Calculated properties

Lu$_{2}$Cr$_{2}$O$_{7}$ (space group I4$_{1}$/a, tetragonal) was studied in r2SCAN+U, where its magnetic moment equals 0.36 μ_B/atom.

Within r²SCAN, orthorhombic BaSi2 (space group Pnma) is found to have a magnetic moment of 0.00 μ_B/atom.

Within r²SCAN, the MgCu$_{2}$Si$_{2}$(112) surface (space group I4/mmm, tetragonal) is found to have a vacuum work function of 4.66 eV.

Within PBE, AgNiF$_{3}$ (space group Pm-3m, cubic) is found to have a magnetic moment of 0.00 μ_B/atom.

CsRbKTe3 (space group Amm2) was studied in r²SCAN, where its magnetic moment equals 0.00 μ_B/atom.

BaCaP2S6 (space group P21) was studied in PBE, where its theoretical density equals 2.88 g/cm3, its signed distance to the hull of all other phases (positive above) equals 8 meV atom⁻¹ and its cohesive energy equals 4.04 eV/atom.

NaBaVO$_{4}$ (space group P3m1, trigonal) was studied in r²SCAN, where its magnetic moment equals 0.00 μ_B/atom.

Mn2Ni4GaGe (space group R-3m) (transition: Curie) was studied in PBE linear response, Monte Carlo, where its T$_{C}$ from linear-response J$_{ij}$ equals 425 K.

MgVO$_{3}$ (space group Cmcm, orthorhombic) was studied in r2SCAN+U, where its magnetic moment equals 0.00 μ_B/atom.

Within r²SCAN, LiNiPtGe (space group Pmmm, orthorhombic) is found to have a magnetic moment of 0.00 μ_B/atom.

Na$_{2}$MnO$_{3}$ (space group C2/m, monoclinic) (double counting: following, kelvin: 600) was studied in PBEsol+DMFT at 600 K, where its magnetic-ion PDOS normalized to the total DOS at the poorer DMFT gap edge (0 when the gap is absent or determined by a wide band) equals 63 % and its average long-lived magnetic moment of the Mn atoms from DMFT equals 3.0 μB.

Fe$_{3}$Pt (space group R-3m, rhombohedral) (transition: Curie) was studied in r2SCAN linear response, Monte Carlo, where its T$_{C}$ from linear-response J$_{ij}$ equals 1545 K. Measurements on Fe3Pt (phase not stated) find a Curie temperature of 453 K.